{"formula": "NbWTe4", "case": "freestanding sheet, +3% uniaxial strain along a shortest lattice vector", "xc": "PET-OMat-S (machine-learned potential)", "energy relative to the unstrained cell [meV/atom]": 5.121, "uniaxial stress, positive in tension [N/m]": 1.423}
{"formula": "NiWO4", "sg": "P2/c", "case": "+3% uniaxial strain along [100]", "xc": "SevenNet-l3i5 (machine-learned potential)", "remark": "not the ground state", "energy relative to the unstrained cell [meV/atom]": 3.967, "uniaxial stress, positive in tension [GPa]": 3.804}
{"formula": "HgBa2CuO4", "sg": "P4/mmm", "case": "+3% biaxial strain in the (001) plane, other dimensions held", "xc": "MACE-MPA-0 (machine-learned potential)", "energy relative to the unstrained cell [meV/atom]": 16.50, "mean in-plane stress, positive in tension [GPa]": 4.304}
{"formula": "Ta3VN4O4", "sg": "Cm", "case": "-1.5% uniaxial strain along [010]", "xc": "GGA-PBEsol", "energy relative to the unstrained cell [meV/atom]": 2.562, "uniaxial stress, positive in tension [GPa]": -3.973}
{"formula": "4H-ZnS", "sg": "P63mc", "case": "+1.2% biaxial strain in the (0001) plane", "xc": "GGA-PBEsol", "energy relative to the unstrained cell [meV/atom]": 2.296, "mean in-plane stress, positive in tension [GPa]": 1.855}
{"formula": "HfZrCSe", "sg": "R3m, no. 160", "case": "+2.4% biaxial strain in the (0001) plane", "xc": "GGA-PBE", "remark": "doubtful: it includes the strain energy of another functional's geometry", "energy relative to the unstrained cell [meV/atom]": 0.481}
{"formula": "RhCo7", "sg": "C2/m, no. 12", "case": "+2% uniaxial strain along [001], other dimensions held", "xc": "PET-OMat-S (machine-learned potential)", "energy relative to the unstrained cell [meV/atom]": 4.340, "uniaxial stress, positive in tension [GPa]": 6.066}
{"formula": "YInGa4N6", "sg": "Cm, no. 8", "case": "+3.6% biaxial strain in the (010) plane", "xc": "GFN1-xTB (tight binding)", "energy relative to the unstrained cell [meV/atom]": 15.57, "mean in-plane stress, positive in tension [GPa]": 5.372}
{"formula": "ordered Ge0.8Si0.2", "sg": "C2/m, no. 12", "case": "-1.6% biaxial strain in the (100) plane", "xc": "GGA-PBE", "energy relative to the unstrained cell [meV/atom]": 5.921, "mean in-plane stress, positive in tension [GPa]": -2.583}
{"formula": "RbAgO", "sg": "I4/mmm, no. 139", "case": "-1.5% biaxial strain in the (001) plane, other dimensions held", "xc": "GGA-PBEsol", "energy relative to the unstrained cell [meV/atom]": 2.751, "mean in-plane stress, positive in tension [GPa]": -1.168}
{"formula": "ordered Ge0.375Si0.625", "sg": "Amm2, no. 38", "case": "+4.5% biaxial strain in the (001) plane", "xc": "LAK", "energy relative to the unstrained cell [meV/atom]": 43.63, "mean in-plane stress, positive in tension [GPa]": 6.725}
{"formula": "Ga3PAsSb", "sg": "Imm2, no. 44", "case": "+1.2% uniaxial strain along [001]", "xc": "GGA-PBEsol", "energy relative to the unstrained cell [meV/atom]": 0.751, "uniaxial stress, positive in tension [GPa]": 0.922}